Formula & System & Functional & Remark & Result \\
\hline
α-cristobalite SiO₂(101) slab bearing 4.9 single silanols (≡Si-OH) per square nanometer of surface & band of the Si-O stretch of O bonded to Si and Zn (one mode per cell) at the reacting site after the step O-SiMe3* + ZnEt2 → O-ZnEt* + SiMe3Et (earlier: SiMe3(NMe2) binds at O-H and loses NMe2 as HNMe2), cell covering 1.6 square nanometres & PBEsol & such values missed their lab check in r2SCAN+rVV10; the product may have lower forms & harmonic vibrational wavenumber ν̃ 1067 cm-1 \\
hydroxylated monoclinic HfO2(-111), with 2.3 terminal OH and 2.3 bridging OH per nm² & reaction O-H* + InCp → O-In* + CpH (first ligand exchange), 1.31 nm² cell & r²SCAN+rVV10 & this method missed its lab check on barriers; other bonds change too & activation energy E_a measured from the adsorbed state 0.77 eV; ΔE‡ relative to separated reactants -0.11 eV; activation barrier for the reverse reaction, starting from the adsorbed products 0.50 eV; overall barrier E_b (biggest climb from any state to a downstream state, up to and including desorption) 0.85 eV \\